Simulation summary

[LDA] zirconium(IV) telluride (P63mc), freestanding sheet, 1 layer: DOS within ~0.2 eV of E_F = 0.320 states/eV per atom
[HSE06] ZrPdAs (P31m), Ti substituting for Zr, 1 in 9: substitutional energy = 0.72 eV
[PBEsol] BaGeTe3 (P-1): ΔH_f = -0.67 eV atom⁻¹
[r²SCAN+SOC] LaGa6 (P4/nbm), indium incorporated on the gallium sublattice (5-fold site), 1 in 24 (remark: doubtful: it includes the strain energy of another functional's geometry): substitutional energy = 0.40 eV
[HSE06] Pt2AuSn4, film, in (0001) orientation,, about 9 Å thick (on the ordered crystal's own axes), with Ge for the outermost Sn (remark: doubtful): DOS within ~0.2 eV of E_F = 0.475 states/eV per atom
[PET-OMat-S (machine-learned potential)] (0 1 0)-oriented AuNi3Sn3 surface (Cm), 8.0 Å film: surface energy per unit area = 1.07 J/m^2
[PBEsol] MnCo4Pd (P2/m), (110) surface, 8.9 Å film: avg. NN distance r_NN = 2.397 Å, extent of the slab's atomic coordinates along the surface normal = 7.581 Å, minimum interatomic distance = 2.298 Å
[HSE06] Sc4C3 (I-43d), germanium incorporated on the carbon sublattice, 1 in 12 (remark: doubtful: it includes the strain energy of another functional's geometry): substitutional energy = 1.21 eV